First-principles data

[HSE06 (partly with r2SCAN force constants) + T-matrix and Boltzmann transport] w-aluminum nitride, substitutional C impurity at the N site, -1 charge state, 1 × 10²⁰ defects per cm³, excluding scattering by free carriers, isotropic average (remark: the same calculation in r2SCAN missed its lab check on dopants that give free carriers; the change in the bonds probably reaches beyond the atoms calculated): lattice thermal conductivity at 300 K (with only the defect's mass change) = 339 W/(m K)
[r2SCAN + T-matrix and Boltzmann transport] zinc-blende silicon carbide, substitutional Te impurity at the C site, 1×10²⁰ cm⁻³ of defects in the +2 charge state, neglecting phonon-carrier scattering (remark: this method missed its lab check on dopants that give free carriers; the defect's scattering is probably a little low; may not be converged in the phonon mesh): lattice thermal conductivity at 300 K (with only the defect's force-constant change) = 319 W/(m K)
[r2SCAN + T-matrix and Boltzmann transport] rhombohedral indium gallium zinc oxide (ZnInGaO4) (space group R3m), substitutional Al impurity at the Zn site, modeled as ordered, 1 x 10^20 defects per cm^3 of charge +1, ignoring phonon scattering by free carriers, mean over all directions (remark: this method missed its lab check on dopants that give free carriers; the defect's scattering is probably a little low; the real, disordered material conducts heat much less well): lattice thermal conductivity at 300 K (free paths limited by boundaries to 20 nm) = 5.24 W/(m K), lattice thermal conductivity at 300 K (free paths limited by boundaries to 100 nm) = 9.20 W/(m K), lattice thermal conductivity at 300 K (free paths limited by boundaries to 1000 nm) = 15.7 W/(m K)
[PBEsol (partly with r2SCAN force constants) + T-matrix and Boltzmann transport] alpha-aluminum oxide (space group R-3c), substitutional Ni impurity at the Al site, defects of charge +1, no scattering by free electrons or holes, mean over crystal directions (remark: the same calculation in r2SCAN missed its lab check on dopants that give free carriers; the defect's scattering is probably a little low): lattice thermal conductivity at 300 K (1e17 defects/cm³) = 36.5 W/(m K), lattice thermal conductivity at 300 K (1e18 defects/cm³) = 36.4 W/(m K), lattice thermal conductivity at 300 K (1e19 defects/cm³) = 36.1 W/(m K), lattice thermal conductivity at 300 K (1e20 defects/cm³) = 33.2 W/(m K), lattice thermal conductivity at 300 K (1e21 defects/cm³) = 22.3 W/(m K)
[r2SCAN + T-matrix and Boltzmann transport] β-Ga2O3 (space group C2/m), interstitial H, charge +1, no free-carrier scattering, 1e20 defects/cm³, averaged over directions (remark: this method missed its lab check on dopants that give free carriers; the defect's scattering is probably a little low): lattice thermal conductivity at 300 K (free paths limited by boundaries to 20 nm) = 5.73 W/(m K), lattice thermal conductivity at 300 K (free paths limited by boundaries to 100 nm) = 9.40 W/(m K), lattice thermal conductivity at 300 K (free paths limited by boundaries to 1000 nm) = 14.4 W/(m K)
[PBEsol (partly with r2SCAN force constants) + T-matrix and Boltzmann transport] α-gallium nitride, substitutional Ge impurity at the Ga site, +1 charge state, 1 × 10²⁰ defects per cm³, excluding scattering by free carriers, isotropic average (remark: the same calculation in r2SCAN missed its lab check on dopants that give free carriers; the defect's scattering is probably a little low): lattice thermal conductivity at 300 K (free paths limited by boundaries to 20 nm) = 19.5 W/(m K), lattice thermal conductivity at 300 K (free paths limited by boundaries to 100 nm) = 53.6 W/(m K), lattice thermal conductivity at 300 K (free paths limited by boundaries to 1000 nm) = 121 W/(m K)
[HSE06 (partly with r2SCAN force constants) + T-matrix and Boltzmann transport] β-silicon nitride, substitutional Fe impurity at the Si site, orientation-averaged, defect charge -1, spin moment 5 μB, concentration 1·10²⁰ cm⁻³, neglecting scattering by free electrons and holes (remark: the same calculation in r2SCAN missed its lab check on dopants that give free carriers; the defect's scattering is probably a little low; leaves out scattering by the defect's spin or reorientation; this method makes the pure crystal's conductivity far too high): lattice thermal conductivity at 300 K (with only the defect's force-constant change) = 123 W/(m K)
[HSE06 (partly with r2SCAN force constants) + T-matrix and Boltzmann transport] cubic carbon (C) (space group Fd-3m), Ge on a lattice site, neutral, defect concentration 1 × 10²⁰ cm⁻³ (remark: the same calculation in r2SCAN missed its lab check): lattice thermal conductivity at 300 K (with only the defect's mass change) = 663 W/(m K), lattice thermal conductivity at 300 K (with only the defect's force-constant change) = 1330 W/(m K)